Computed values

Ta4N5 [I4/m] | DFT-PBEsol | logarithmic average phonon frequency ω_log 19.9 meV | intrinsic London penetration depth 47 nm | ξ_0 (clean limit) 137 nm | superconducting gap anisotropy on the Fermi surface 45 % | λ⟨ω²⟩ 781 meV²
Tb₃ReB₇ [Cmcm] | DFT-PBEsol | logarithmic average phonon frequency ω_log 27.8 meV | intrinsic London penetration depth 125 nm | ξ_0 (clean limit) 51 nm | superconducting gap anisotropy on the Fermi surface 69 % | λ⟨ω²⟩ 1002 meV²
Hf₂GaC [P6₃/mmc] | DFT-PBEsol | logarithmic average phonon frequency ω_log 16.4 meV | λ⟨ω²⟩ 202 meV²
Sc₅W₂C₇ [Cmmm] | DFT-PBEsol | logarithmic average phonon frequency ω_log 34.3 meV | λ⟨ω²⟩ 560 meV²
V₂GaN MAX phase | DFT-PBEsol | logarithmic average phonon frequency ω_log 33.6 meV | intrinsic London penetration depth 55 nm | ξ_0 (clean limit) 144 nm | superconducting gap anisotropy on the Fermi surface 81 % | λ⟨ω²⟩ 948 meV²
Sr₂Ag₅Ga₅ [Pmmm] | DFT-PBEsol | logarithmic average phonon frequency ω_log 9.4 meV | intrinsic London penetration depth 45 nm | ξ_0 (clean limit) 376 nm | superconducting gap anisotropy on the Fermi surface 73 % | λ⟨ω²⟩ 77 meV²